First-principles data

- Zn3Fe on amorphous HfO2: r2SCAN with HSE06 band edges (remark: a learned potential made the glass; doubtful) hole barrier 4.049 eV
- WSe₂ monolayer in contact with Ta₂Se: r2SCAN+rVV10 with HSE06 band edges (remark: this method failed a lab check: a barrier's change between two contacts, against spectra) electron barrier 0.425 eV, hole barrier 1.324 eV
- t-ZrO₂ (100)/GaP (100) stack: r2SCAN+rVV10 work of separation 1.33 J/m², shortest distance across 1.89 Å, interface dipole -1.31 eV
- BeTe (110)/SiGe (110) stack, lattice match 2: r2SCAN+rVV10 work of separation 1.13 J/m², shortest distance across 2.23 Å, interface dipole -0.49 eV
- RuO₂ (101) on BaSiO₃ (001): r2SCAN+rVV10 with HSE06 band edges (remark: this method failed a lab check: a barrier's change between two metals on one substrate) electron barrier 3.15 eV, hole barrier 3.31 eV
- Ir₂Si (010) on NaMgF₃ (001): r2SCAN+rVV10 with HSE06 band edges (remark: this method failed a lab check: a barrier's change between two metals on one substrate) electron barrier 3.62 eV, hole barrier 5.99 eV
- interface of GaSb with InAs on a (001) GaSb substrate: HSE06 + spin-orbit coupling electron barrier from the first layer into the second -0.881 eV, hole barrier from the first layer into the second 0.555 eV, calculated first layer's gap 0.589 eV, calculated second layer's gap 0.263 eV; vs lab value: the interface of GaSb with InAs: conduction band offset = 0.88 eV (in size), valence band offset = 0.51 eV (in size, InAs grown on GaSb)
- amorphous Si₀.₇Sr₀.₃O₁.₇ on top of GaN: r2SCAN (remark: a learned potential made the glass) insulator density 2.895 g/cm³, insulator's optical permittivity 2.362